Simulation summary

At the r²SCAN level, Rb2SO2F4 [I4/mmm] shows a cell volume per atom of 16.6 Å3/atom.
At the r²SCAN level, 1T-titanium(IV) telluride [P-3m1, trigonal] ([1-100] axis strained uniaxially by +1%) shows a density of states N(E) averaged over approximately EF ± 0.2 eV of 0.425 states/eV per atom and a mean carrier speed at the Fermi energy of 3.933 10⁵ m/s.
At the PET-OMAD-S (machine-learned potential) level, In4PAs2Sb [P-42m, tetragonal] shows an incompressibility of 52 GPa.
At the PBEsol level, Rb2AgAuTe2 [P-6m2, hexagonal] shows a heat of formation of -0.62 eV per atom.
At the BEEF-vdW level, SrNiSi [P4/nmm] shows a cell volume per atom of 23.8 Å3/atom.
According to r2SCAN+rVV10, Ca3Fe2PbO9 [P-3m1, trigonal] (fixed Ba3Fe2PbO9 cell) has a total magnetic moment per atom of 0.53 μB per atom.
At the LDA level, NbWCN [Pmn21, orthorhombic] (remark: doubtful: it includes the strain energy of another functional's geometry) shows a heat of formation of -0.82 eV per atom.
At the r²SCAN level, TiRu2PtAl2 [Cmmm, orthorhombic] (remark: without LO-TO splitting) shows a highest Γ-point phonon frequency of 349 cm-1.
At the PET-MAD-S 1.6 (machine-learned potential) level, W3RuN4 [P-3m1] (remark: without LO-TO splitting) shows a highest Γ-point phonon frequency of 559 cm-1.
According to DD-RSH-CAM, zincblende indium monophosphide (shear strain of +3.6% between the [110] and [001] directions) has a calculated smallest direct gap of 1.210 eV. Measurements on unstrained InP (zinc-blende, F-43m) find a band gap of 1.29 eV.
According to r²SCAN, LaSc3N4 [P-43m, cubic] (fixed YSc3N4 cell) has a mean nearest-neighbour distance of 2.133 Å and an average distance from the La site to its 4 nearest neighbors of 2.327 Å.
At the PET-OMat-S (machine-learned potential) level, CoRhF6 [R-3, rhombohedral] shows a Hill-averaged shear modulus GH of 27.73 GPa, a VRH-averaged elastic modulus E of 64.12 GPa, a C11 of 58.55 GPa, a C12 of -1.45 GPa, a C13 of 26.77 GPa and a C33 of 81.70 GPa.